First-principles data

Crystal; Symmetry; Functional; Result
SrPtAl; P-62m, no. 189; PET-OMAD-S (machine-learned potential); "arithmetic mean of the Voigt and Reuss shear moduli 31.75 GPa; VRH-averaged elastic modulus E 83.77 GPa; elastic stiffness c11 101.5 GPa; elastic stiffness c12 54.91 GPa; elastic stiffness c13 62.81 GPa; elastic stiffness c33 144.3 GPa"
W3Al; Pm-3n, no. 223; PET-OMAD-S (machine-learned potential); "arithmetic mean of the Voigt and Reuss shear moduli 128.9 GPa; VRH-averaged elastic modulus E 329.4 GPa; elastic stiffness c11 483.0 GPa; elastic stiffness c12 129.4 GPa; elastic stiffness c44 104.1 GPa; ν (Hill average) 0.278"
BeCd2Hg2Se5; I-4m2, no. 119; GGA-PBEsol; "arithmetic mean of the Voigt and Reuss shear moduli 17.76 GPa; VRH-averaged elastic modulus E 48.17 GPa; elastic stiffness c11 80.28 GPa; elastic stiffness c12 33.96 GPa; elastic stiffness c13 49.80 GPa; elastic stiffness c33 76.37 GPa"
Zr5SiN8; R-3m, no. 166; GGA-PBEsol; "arithmetic mean of the Voigt and Reuss shear moduli 73.09 GPa; VRH-averaged elastic modulus E 196.8 GPa; highest Γ-point phonon frequency of the simulation cell 808.6 cm⁻¹; ν (Hill average) 0.346; aggregate compressional wave velocity VP 7.417 km s⁻¹; transverse acoustic velocity vT in polycrystalline form 3.600 km s⁻¹"
Mg3PCl3; Pm, no. 6; GGA-PBEsol; "arithmetic mean of the Voigt and Reuss shear moduli 7.41 GPa; VRH-averaged elastic modulus E 19.46 GPa; ν (Hill average) 0.313; aggregate compressional wave velocity VP 3.852 km s⁻¹; transverse acoustic velocity vT in polycrystalline form 2.009 km s⁻¹"
SnSi3; P-3m1; GGA-PBEsol; "arithmetic mean of the Voigt and Reuss shear moduli 41.55 GPa; VRH-averaged elastic modulus E 104.9 GPa; elastic stiffness c11 129.4 GPa; elastic stiffness c12 52.60 GPa; elastic stiffness c13 32.32 GPa; elastic stiffness c33 168.1 GPa"
Fr2Ga2As2O; C2/m, no. 12; PET-MAD-S 1.6 (machine-learned potential); "arithmetic mean of the Voigt and Reuss shear moduli 16.75 GPa; VRH-averaged elastic modulus E 41.58 GPa; ν (Hill average) 0.241; aggregate compressional wave velocity VP 2.781 km s⁻¹; transverse acoustic velocity vT in polycrystalline form 1.624 km s⁻¹; Debye temperature ΘD from the average sound velocity 176.4 K"
Cs3Ga3SbAs2H3; R3, no. 146; PET-MAD-S 1.6 (machine-learned potential); "arithmetic mean of the Voigt and Reuss shear moduli 20.34 GPa; VRH-averaged elastic modulus E 50.28 GPa; highest Γ-point phonon frequency of the simulation cell 1650 cm⁻¹; mixing energy relative to CsGaSbH and CsGaAsH in the P3m1 structure -0.788 meV/atom; ν (Hill average) 0.236; aggregate compressional wave velocity VP 3.509 km s⁻¹"
GaNbO4; P2/c, no. 13; GGA-PBEsol; "arithmetic mean of the Voigt and Reuss shear moduli 78.88 GPa; VRH-averaged elastic modulus E 209.7 GPa; ν (Hill average) 0.329; aggregate compressional wave velocity VP 7.230 km s⁻¹; transverse acoustic velocity vT in polycrystalline form 3.651 km s⁻¹"
MoPt2Ag; P4/mmm; EAM (force field); "arithmetic mean of the Voigt and Reuss shear moduli 40.53 GPa; VRH-averaged elastic modulus E 111.9 GPa; elastic stiffness c11 257.1 GPa; elastic stiffness c12 101.0 GPa; elastic stiffness c13 133.5 GPa; elastic stiffness c33 171.7 GPa"
PdNiIn2; Fm-3m, no. 225; MACE-MPA-0 (machine-learned potential); "arithmetic mean of the Voigt and Reuss shear moduli 27.31 GPa; VRH-averaged elastic modulus E 75.99 GPa; elastic stiffness c11 132.3 GPa; elastic stiffness c12 108.2 GPa; elastic stiffness c44 46.76 GPa; ν (Hill average) 0.391"
Ba2AgAuO4; C2/m, no. 12; SevenNet-l3i5 (machine-learned potential); "arithmetic mean of the Voigt and Reuss shear moduli 22.43 GPa; VRH-averaged elastic modulus E 60.62 GPa; highest Γ-point phonon frequency of the simulation cell 524.2 cm⁻¹; ν (Hill average) 0.351; aggregate compressional wave velocity VP 3.720 km s⁻¹; transverse acoustic velocity vT in polycrystalline form 1.780 km s⁻¹"
Fe5S4; I4/m, no. 87; PET-OMat-S (machine-learned potential); "arithmetic mean of the Voigt and Reuss shear moduli 43.89 GPa; VRH-averaged elastic modulus E 62.05 GPa; elastic stiffness c11 75.06 GPa; elastic stiffness c12 31.63 GPa; elastic stiffness c13 -28.33 GPa; elastic stiffness c33 44.13 GPa"
Eu2Bi3; Immm, no. 71; PET-OMat-S (machine-learned potential); "arithmetic mean of the Voigt and Reuss shear moduli 20.72 GPa; VRH-averaged elastic modulus E 52.44 GPa; ν (Hill average) 0.265; aggregate compressional wave velocity VP 2.687 km s⁻¹; transverse acoustic velocity vT in polycrystalline form 1.519 km s⁻¹; Debye temperature ΘD from the average sound velocity 154.6 K"
ordered Sr0.8Ca0.2O; I4/m, no. 87; rigid-ion Morse (force field); "arithmetic mean of the Voigt and Reuss shear moduli 44.96 GPa; VRH-averaged elastic modulus E 114.1 GPa; elastic stiffness c11 167.6 GPa; elastic stiffness c12 48.16 GPa; elastic stiffness c13 31.17 GPa; elastic stiffness c33 182.4 GPa"
SrRhZn; P-6m2, no. 187; PET-OMat-S (machine-learned potential); "arithmetic mean of the Voigt and Reuss shear moduli 19.60 GPa; VRH-averaged elastic modulus E 52.79 GPa; elastic stiffness c11 103.0 GPa; elastic stiffness c12 74.49 GPa; elastic stiffness c13 32.29 GPa; elastic stiffness c33 66.03 GPa"